DFT results

| compound | space group | case | functional | remark | result |
|---|---|---|---|---|---|
| Zr2NiSi2 | C2/m | (010) surface, 7.7 Å film | r²SCAN | - | workfunction 4.1 eV |
| monoclinic VHf₃O₈ | C2/m, no. 12 | - | PBE0 | - | computed electronic gap between occupied and empty levels 3.538 eV; largest atomic spin magnetic moment 0.881 μ_B |
| orthorhombic TaCs₂BrCl₃I₂ | Fmm2, no. 42 | - | HSE06 | - | volume per atom 39 Å³ per atom |
| In3Ga3SSe5 | - | Ge substituting for Ga (next to 1 In, 2 S and 1 Se) in a sheet, 1 in 9 | HSE06 | doubtful: it includes the strain energy of another functional's geometry | substitution energy 1.9 eV |
| monoclinic Ni₅Pd₃Ge₄ | Pm, no. 6 | Pd-site Pt (site 1 of 3), 1 out of 6 | SCAN+rVV10 | - | electronic density of states near the Fermi level (within about 0.4 eV) 0.482 states/eV per atom |
| tetragonal Al₅P₄Sb | I-4, no. 82 | P-site Sn, 1 out of 16 | LDA | - | cell spin magnetic moment 0.950 μ_B; largest atomic spin magnetic moment 0.310 μ_B |
| W4Se3Te5 | P3m1 | As substituting for Te (site 3 of 5), 1 in 15 | r2SCAN+rVV10 | - | a-axis length 3.443 Å; unit cell dimension c 27.28 Å; mean dopant–neighbour distance over the 3 closest atoms 2.540 Å; change in average atomic volume -1.300 % |
| tetragonal La₂Sr | I4/mmm, no. 139 | - | MACE-MPA-0 (machine-learned potential) | - | lowest zone-center optical phonon frequency (negative if imaginary) 58.87 cm^-1 |
| Sc3NiZn2 | P4/mmm | (110) surface, 9.1 Å film | PBEsol | - | surface formation energy 1.4 J m⁻² |
| rhombohedral BiLaCa₂O₆ | R-3, no. 148 | - | SOGGA | doubtful: it includes the strain energy of another functional's geometry | E_f -2.4 eV per atom |
| orthorhombic CsHO | Pnma, no. 62 | (100) surface, 8.8 Å thick film | HISS | - | electron affinity 0.6 eV |
| hexagonal InCuSc | P-62m, no. 189 | (10-10) surface, 12.7 Å thick film | r2SCAN+SOC | doubtful: it includes the strain energy of another functional's geometry | surface formation energy 1.6 J m⁻² |
| monoclinic Zn₆Ag₆Sr | C2/m, no. 12 | neutral native Ag interstitial, 26-atom simulation cell, with respect to the elemental phases | GAM | doubtful: it includes the strain energy of another functional's geometry | defect formation energy 3.5 eV |
| orthorhombic silver sulfide | Cmcm, no. 63 | Ag-site Pb (6-fold site), 1 out of 16 | optB86b-vdW | doubtful: it includes the strain energy of another functional's geometry | substitution energy 0.3 eV |
| monoclinic GaZnFe₄ | C2/m, no. 12 | (100) surface, 3.5 Å thick film | HISS | - | electronic density of states near the Fermi level (within about 0.2 eV) 0.353 states/eV per atom; spin polarisation near the Fermi level 8.61 %; largest atomic spin magnetic moment 3.052 μ_B |
| trigonal Zn₃Hg₄CdS₈ | P3m1, no. 156 | neutral Hg-site vacancy (site 3 of 4), 48-atom simulation cell, with respect to the elemental phases | r²SCAN | - | defect formation energy 2.5 eV |
| tetragonal Cr₂LaSi₂C | P4/mmm, no. 123 | Cr-site Mo, 1 out of 8 | PBEsol | - | a-axis length 4.001 Å; unit cell dimension c 5.391 Å; mean dopant–neighbour distance over the 2 closest atoms 2.071 Å; change in average atomic volume 1.872 % |
| monoclinic NbRhO₄ | P2/c, no. 13 | (010) surface, 11.4 Å thick film | HSE06 | - | surface formation energy 1.5 J m⁻² |
| HfSn4S9Se | - | neutral S vacancy (site 9 of 9) in a sheet, 30-atom cell | HSE06 | - | VBM depth below vacuum 6.0 eV |
| orthorhombic CdMgO₂ | Pmmn, no. 59 | (100) surface, 9.4 Å thick film | r2SCAN+rVV10 | - | surface formation energy 2.0 J m⁻² |
| TiRh8 | - | (110) film, about 11 Å thick ({100} on the underlying cubic axes), with Pd for the outermost Rh | HISS | - | electronic density of states near the Fermi level (within about 0.2 eV) 0.488 states/eV per atom |
| orthorhombic Au₄Mg₄Sr₃ | Immm, no. 71 | neutral Sr-site vacancy (14-fold site), cell size N_atoms = 33 | r²SCAN | - | mean radial displacement of the defect's first coordination shell (positive outward) 0.002 Å; largest displacement of a host atom 0.120 Å |
| Fe2Al | I41/amd | (001) surface, 11.2 Å film | PBEsol | - | net spin moment 1.4 μ_B/atom |
| Sr2Cu2Zn | Immm | (100) surface, 8.5 Å film | PBEsol | - | computed E_g 0.0 eV |